compound, space group, case, method, remark, result, experiment
SnGeTe2, "Cm, #8", "(010) surface, 10.7 Å film", HSE06, -, calculated bandgap energy 0.67 eV, -
Ti3Ir2Ga3, "P-62m, #189", "Ti_Ir⁰ defect, 24-atom cell, from the pure elements", r2SCAN+SOC, doubtful: it includes the strain energy of another functional's geometry, defect formation enthalpy ΔHf 2.94 eV, -
NaBaHgBi, "F-43m, #216", "V_Na⁰ defect, 32-atom cell", HSE06, -, calculated width of the largest electronic gap close to EF 0.898 eV; calculated energy gap between occupied and unoccupied states 0.000 eV, -
ZnCdHgS3, "Cc, #9", -, HSE06, -, mean nearest-neighbour (NN) distance of cadmium for a coordination number of 4 2.546 Å; mean nearest-neighbour (NN) distance of zinc for a coordination number of 4 2.357 Å, -
Cs3YF6, "P-1, #2", "V_F⁰ defect (site 3 of 3), 30-atom cell, from the pure elements", PBEsol, -, defect formation enthalpy ΔHf 6.22 eV, -
RhPd4Ni4, "I4/mmm, #139", "(110) surface, 5.6 Å film", r²SCAN, -, work function φ 4.74 eV, -
MnCO3, P2/c, "(010) surface, 14.3 Å film", HSE06, not the ground state, γ_surf 0.73 J m-2, -
alpha-tantalum metal, -, "(311) surface, 6.4 Å film", r²SCAN, -, work function φ 3.92 eV, "Ta (bcc (A2), Im-3m): work function = 4.25 eV (thermionic emission)"
Rb4CdP2, "R-3m, #166", -, PBEsol+D3(BJ), -, hole effective mass mh* harmonically averaged over directions 1.684 m₀; isotropic shear modulus μ (Hill approximation) 9.19 GPa; VRH-averaged elastic modulus E 24.06 GPa; elastic modulus C11 35.94 GPa; elastic modulus C12 15.86 GPa; elastic modulus C13 10.64 GPa, -
W7MoN8, "P2, #3", "V_N⁰ defect (site 3 of 3), 32-atom cell", r²SCAN, -, DOS within ~0.4 eV of EF 0.446 states/eV per atom, -
CaNi2Ga, "P63/mmc, #194", "(10-10) surface, 7.1 Å film", HSE06, -, work function φ 3.30 eV, -
Mg11SbZn6S18, P1, -, r²SCAN, -, largest atomic spin magnetic moment 0.331 Bohr magnetons, -